Calculated properties

| Formula | Symmetry | System | Functional | Remark | Result |
|---|---|---|---|---|---|
| a-SiO2 on a-InGaZnO4 | - | O vacancy with added S (charge 0; 0.7 Å into the amorphous InGaZnO4 from the interface; nearest its centre are S at 0.0 Å, Si at 2.1 Å and Ga at 2.3 Å) in a stack | PBEsol on HSE06 geometries | atoms' shifts narrowly missed their lab check; one small model of the interface | defect-induced initial-state O 1s binding-energy shift for one atom 3.1 Å from the defect center (higher-valued of 2 site types at that distance) 0.07 eV; defect-induced initial-state O 1s binding-energy shift averaged over 2 atoms 3.2 Å from the defect center 0.01 eV; defect-induced initial-state Zn 2p core-level shift for one atom 3.2 Å from the defect center 0.08 eV; defect-induced initial-state O 1s core-level shift for one atom 3.5 Å from the defect center -0.21 eV; defect-induced initial-state Si 2p core-level shift for one atom 3.5 Å from the defect center 0.06 eV; defect-induced initial-state Ga 2p core-level shift for one atom 3.6 Å from the defect center 0.02 eV |
| Zr(NMe2)4 adsorbed on bare Cu2O(111) | - | associative (non-dissociative) adsorption at 0.81 nm⁻² | r2SCAN+rVV10 | not checked against measurements | adsorbate binding energy Eb (more negative = stronger binding) -4.10 eV |
| θ-alumina | - | silicon–gallium defect pair (Si_Al–Ga_Al), charge 0, spin 1/2, on the Al site with 4 O at a mean 1.77 Å and the Al site with 4 O at a mean 1.77 Å, about C1 symmetry, nucleus: Si with 4 O at 1.66 to 1.72 Å, part of the defect and with the most spin | HSE06 | this charge is never the stable one | Voronoi spin population of the atom 0.257 electrons; s-orbital spin population in the atom's PAW sphere 0.037 electrons; p-projected spin magnetization within the atom's PAW sphere 0.056 electrons; integrated d spin density inside the atomic PAW sphere 0.028 electrons |
| amorphous In-Ga oxide (In:Ga = 2:1) | - | O atom (bonded to 4 In; 3.99 Å from the defect) at interstitial H (charge -1; as H on metal; nearest metals Ga at 1.6 Å, In at 2.1 Å, In at 2.6 Å, In at 3.2 Å and In at 3.5 Å) | r2SCAN | not checked against measurements; a learned potential made the glass; usually not the lowest form at this charge; without the cell's charged background, about 0.2 eV higher per unit of positive charge; with the core hole its sign may differ | initial-state ΔBE(O 1s) vs. the O mean in the defect-free film -0.09 eV; initial-state O 1s core-level binding energy shift relative to the same atom in the defect-free structure -0.18 eV |
| reaction Cu(Cp)* → Cu(cyclo[CCHCHCHCH])* + H* on Cu(111) | - | - | optB88-vdW//rev-vdW-DF2 | the same calculation in rev-vdW-DF2 missed its lab check | Ea from the adsorbed reactant 1.69 eV |
| amorphous Ga2O3 (a-Ga2O3) | - | O atom (bonded to 3 Ga; 3.63 Å from the defect) at an O vacancy holding one H (charge +1; as H on metal; the missing O was bonded to 3 Ga; nearest metals Ga at 1.9 Å, Ga at 2.1 Å, Ga at 2.1 Å, Ga at 3.0 Å and Ga at 3.2 Å) | HSE06 on r2SCAN geometries | such values missed their lab check; a learned potential made the glass | NQCC C_Q for ¹⁷O 5.38 MHz |
| MnCl2 (bulk) | R-3m | etch reaction MnCl2(s) + 2 SMe2(g) → MnCl2(SMe2)2(g) | ωB97M-V//r2SCAN+rVV10 | only r2SCAN+rVV10 has a lab check's verdict | overall energy of reaction per atom etched 0.64 eV |
| O vacancy decorated with 2 H atoms near the amorphous Al2O3/amorphous SiO2 interface | - | 0.5 Å from interface 1 on the amorphous SiO2 side | TASK | one site in one model; the passivant doesn't stay bonded at the defect; includes a wider rearrangement of the stack; an unsure charge correction; the same calculation in HSE06 missed its lab check | thermodynamic charge-state transition energy (+4/+2) measured from the valence band top of amorphous Al2O3 0.76 eV |
| wurtzite zinc oxide | P63mc | magnesium–copper defect pair (Mg_Zn–Cu_Zn), charge +1, spin 1, about C1 symmetry, nucleus: O with 1 Cu at 1.90 Å and 3 Zn at 2.04 to 2.05 Å, 1.9 Å from the atom with the most spin | DD-PBE0 on HSE06 geometries | - | isotropic hyperfine interaction with the oxygen-17 nucleus -22.6 MHz; anisotropic part b of the ¹⁷O hyperfine interaction (A∥ = a_iso + 2b) -20.8 MHz; ¹⁷O NQCC -5.42 MHz; Voronoi spin population of the atom 0.271 electrons |
| wurtzite AlN | P63mc | Na on Al's site, charge 0, spin 1, about Cs symmetry, nucleus: N with 3 Al at 1.82 to 1.84 Å and 1 Na at 2.20 Å, 3.55 Å from the atom with the most spin | PBEsol on HSE06 geometries | - | a_iso(¹⁴N) 1.42 MHz; ¹⁴N dipolar HFCC A_dip (A∥ = A_iso + 2A_dip) 3.28 MHz; ¹⁴N NQCC -0.35 MHz; Voronoi spin population of the atom 0.145 electrons |
| amorphous oxide of Ga and Zn in the atomic ratio 2:1 | - | O atom (bonded to 2 Ga; 3.78 Å from the defect) at an O vacancy holding one H (charge +1; as H on metal; the missing O was bonded to 2 Ga and 1 Zn; nearest metals Ga at 1.6 Å, Zn at 2.4 Å, Ga at 2.4 Å, Ga at 3.1 Å and Ga at 3.1 Å) | HSE06 on r2SCAN geometries | such values missed their lab check; a learned potential made the glass | NQCC C_Q for ¹⁷O -5.86 MHz |
| Si-site C complexed with F in the vicinity of the interface between SiO2 and basal-plane 4H-SiC | - | at a depth of 3.2 Å in 4H-SiC, measured from interface 1 between its Si face (0001) and SiO2 | TASK | one site in one model; shallow levels aren't counted; includes a wider rearrangement of the stack; its depth differs with its charge | stable charge state in the p-type limit (EF at the top of the 4H-SiC valence band) 3 e; stable charge state for EF at the 4H-SiC conduction band minimum -1 e |
| 4H-SiC(000-1) with single-bilayer steps and hydrogen passivation everywhere but the reaction site | - | reaction Si2H6(g) → SiH3* + SiH3* (dissociative adsorption; SiH3 goes to the C atom and SiH3 to the Si atom) at an atom of a step's edge and the lower terrace's nearest (bare Si and bare C), slab model with a 2.62 nm² lateral cell | RPBE//r2SCAN+rVV10 | not checked against measurements | adsorption energy before reaction (negative if bound) 0.10 eV; energy of the product relative to the separated reactants -1.14 eV |
| α-Ga2O3 (R-3c) containing 2.6×10²¹ cm⁻³ substitutional F on O sites (4.17% site fraction) | - | regularly spaced neutral dopants, constrained to the pristine r2SCAN cell, no SO coupling | LAK on r2SCAN geometries | the same calculation in HSE06 missed its lab check | theoretical carrier-induced bandgap shift at matched electron density (undoped host, uniform neutralising background) -0.030 eV; optical mass m_opt with the donors replaced by host atoms and jellium at the same free-electron count 0.532 m_0; unscreened ħω_p (undoped host, same electron count, jellium background) 2.59 eV |
| intermediate in the aqueous oxidation of the Si-H bond of SiH2(GeH3)-H (a cluster model of SiGe) by H2O2 with F⁻ | - | 3 further explicit waters, etchant at 1 mol/L, its parts already together, multistep oxidation; at this point: adduct | ωB97M-V/SMD//B3LYP-D4 | - | Wiberg bond index (WBI) for the Si-H bond to the departing group 0.90; central Si atomic charge (IAO) 0.67 e; leaving-hydrogen IAO charge -0.19 e; WBI of the newly formed Si–O bond 0.36 |
| amorphous oxide of Ga and Zn in the atomic ratio 1:5 | - | O atom (bonded to 4 Zn; 3.07 Å from the defect) at interstitial H (charge -1; as a hydroxyl; nearest metals Zn at 2.2 Å, Zn at 2.4 Å, Zn at 2.4 Å, Zn at 2.4 Å and Zn at 2.8 Å) | r2SCAN | not checked against measurements; a learned potential made the glass; it may ionize in a larger cell; metals trap two of the electrons, and in HSE06 such forms are almost never as stable as charge +1; includes a lasting rearrangement of the glass; without the cell's charged background, about 0.2 eV higher per unit of positive charge; with the core hole its sign may differ | initial-state ΔBE(O 1s) vs. the O mean in the defect-free film -0.13 eV; initial-state O 1s core-level binding energy shift relative to the same atom in the defect-free structure -0.40 eV |
| zirconium carbide | Fm-3m | iridium diffusion via vacancies, replacing zirconium, with a zirconium-site vacancy as its partner | r2SCAN | - | QB(Ir, TS) from Bader charge analysis 0.03 e; Ir magnetic moment at the saddle point 0 Bohr magnetons; transition-state relaxation volume 8.1 Å3; minimum Ir-C distance at the transition state 2.00 Å |
| m-hafnium oxide | - | titanium–barium defect pair (Ti_Hf–Ba_Hf), charge -1, spin 1/2, about C1 symmetry, nucleus: Hf with 7 O at 1.98 to 2.31 Å, 2.23 Å from the atom with the most spin | HSE06 | this charge is never the stable one | Voronoi spin population of the atom -0.013 electrons; p-projected spin magnetization within the atom's PAW sphere -0.001 electrons; integrated d spin density inside the atomic PAW sphere -0.012 electrons |
| OH-terminated α-cristobalite SiO2(101) bearing 4.9 single Si–OH groups per square nanometer | - | C atom (in C8H17N2Ni; bonded to 3 H and C; 1.1 Å above the adsorbate-free surface's top heavy atom) of the adsorbed product of the step O-H* + Ni(iPr-amd)2 → O-Ni(iPr-amd)* + HiPr-amd (iPr-amd = N,N'-diisopropylacetamidinato), at a coverage of 0.61/nm² | PBEsol ΔSCF on r2SCAN+rVV10 geometries | its lab check passed, but had no case like this; the product may have lower forms | C 1s binding energy (referenced to the vacuum level of the adsorbate-free surface, calibrated to one measured line) 289.87 eV |
| Si vacancy near the SiO2/Si(111) interface | - | Si side of interface 2, 0.7 Å in, 1×O + 3×Si bonding | HSE06 | one site in one model; this method missed its lab check | A_iso(29Si) of the atom with the highest spin population, q = +1 -114.8 MHz |
| N at the Σ9 (114)[1-10] symmetric tilt grain boundary in fcc Ir | - | 0.8 solute atoms per nm² | r2SCAN | this method missed its lab check; a lower structure may exist | min. E_seg, E(most stable segregation site) − E(most stable site in bulk Ir) -1.55 eV |
| amorphous 10:1:1 indium-gallium-zinc oxide | - | O atom (neighbours Ga at 2.06 Å (which has 4 O), In at 2.18 Å (5 O), In at 2.18 Å (6 O), In at 2.21 Å (6 O); 3.72 Å from the defect) at an O vacancy holding one H (charge -1; as H on metal; the missing O was bonded to 4 In; nearest metals In at 2.0 Å, In at 2.5 Å, In at 2.5 Å, Ga at 2.7 Å and In at 3.2 Å) | HSE06 ΔSCF on r2SCAN geometries | not checked against measurements; a learned potential made the glass; it may ionize in a larger cell; metals trap two of the electrons, and in HSE06 such forms are almost never as stable as charge +1; includes a lasting rearrangement of the glass; without the cell's charged background, about 0.2 eV higher per unit of positive charge | XPS chemical shift ΔEb of the O 1s level relative to its mean in the defect-free film 0.27 eV |
| CpRh(η4-C4H6)/H2 thermal ALD process for Rh on Rh(100) | - | doses: 10 Pa for 2 s then 100 Pa for 10 s, with 5 s purges | a mean-field microkinetic model on rev-vdW-DF2 (worse than guessing on published processes) | this model missed its lab check; the precursor already loosens a ligand as it lands; the model has no sink for the precursor's carbon, so any that stays limits growth; no sign that the precursor is stable; rests on which adsorbates are assumed to crowd each other; the precursor may go on decomposing, so the real window may end far lower; the film may be impure; the window has gaps | highest temperature of the ALD window, scanned from 50 to 400 °C 400 °C |
| gas-phase dissociative electron attachment e⁻ + NbHEt4 → NbHEt3 + C2H5⁻ | - | - | r2SCAN-D4//ωB97X-D3(BJ) | not checked against measurements | thermochemical threshold at 0 K 2.23 eV |